Experiment gives V2O5 (Pmmn) an optical gap of 2.2 eV (orthorhombic, single crystal, optical absorption edge). GW (G0W0 from r2SCAN) gives V2O5 (vanadium(V) oxide) in Pmmn, orthorhombic a theoretical electronic band gap of 3.95 eV. r2SCAN+rVV10 gives HgPtTe in F-43m, cubic a B0 of 104 GPa.